tetragonal CaPdF4 [No. 140] by a learned potential, on slabs that it relaxed and DFT didn't → weighted surface energy ⟨γ⟩ from the Wulff construction (slabs optimised with an ML potential, not with DFT) 0.59 J m⁻², relative area of the predominant {hkl} family on the equilibrium crystal shape (ECS), from MLIP-optimized slabs without DFT reoptimization 61 %, Wulff shape flatness (MLIP-relaxed slabs, no DFT relaxation) 1, elongation of the Wulff polyhedron based on surface slabs relaxed by a machine-learned force field instead of DFT 1.2, Wulff shape sphericity (MLIP-relaxed slabs, no DFT relaxation) 0.86
trigonal WTeSe [No. 164] by vdW-DF-cx → average volume per atom 22.4 Å^3/atom